Computed values

[GGA-PBEsol] Ca3ZnTa4N4O8 (P-42m): volume = 11.9 Å^3/atom
[MACE-MPA-0 (machine-learned potential)] Na5Cl4Br (C2/m): volume = 24.2 Å^3/atom
[GGA-PBEsol] cadmium silicon diphosphide (I-42d): volume = 20.9 Å^3/atom
[GGA-PBEsol] Sc2ZrNiCu2AlGa2 (Amm2): volume = 15.7 Å^3/atom